First-principles data

DFT (r2SCAN) gives orthorhombic MnS (No. 36) (at the lattice parameters of MnSe) a calculated VBM–CBM gap of 2.7 eV.
HSE06@PBE predicts that NaBiZr2O6 (R3) (-2% biaxial strain in the (10-10) plane) has a calculated min. direct gap of 4.293 eV.
revPBE gives Ni3Si (Pm-3m) (at 10 GPa) (remark: doubtful) a density of states N(E) averaged over approximately EF ± 0.2 eV of 0.467 states/eV per atom.
DFT (PBE) predicts that trigonal LiAgB₂Si₂ (No. 164) has a density ρ of 3.914 g cm⁻³, a nearest-neighbor distance averaged over all atoms of 2.250 Å, a length of lattice vector a of 3.430 Å, a c-axis lattice parameter of 8.018 Å and a ⟨dNN⟩ (Si site, 3-fold coordination) of 1.983 Å.